{"formula": "polar orthorhombic (Pca21) Hf0.5Zr0.5O2", "case": "(111) film at +2% biaxial strain, one quasi-random Hf16Zr16O64 cell", "xc": "GGA-PBEsol", "remark": "not checked against measurements", "computed bandgap energy [eV]": 4.0}